Simulation summary

r2SCAN meta-GGA run on CFe2Ga2Y in P4/mmm, (001) in-plane biaxial strain of -1.5% finished: calculated VBM–CBM gap = 0.00 eV
r2SCAN meta-GGA run on ordered PbGe0.5Si0.5O4 in C2/m finished: cell volume per atom = 11.1 Å³/atom
HSE06 hybrid DFT run on TaIrGe in F-43m, -2% biaxial strain in the (110) plane finished: calculated lowest direct bandgap = 2.346 eV
PET-OMAD-S (machine-learned potential) run on Mg4SnSiO8 in F-43m finished: arithmetic mean of the Voigt and Reuss shear moduli = 75.81 GPa, E_VRH = 196.1 GPa, second-order elastic constant C11 = 237.9 GPa, second-order elastic constant C12 = 118.0 GPa, second-order elastic constant C44 = 88.68 GPa, VRH Poisson's ratio = 0.293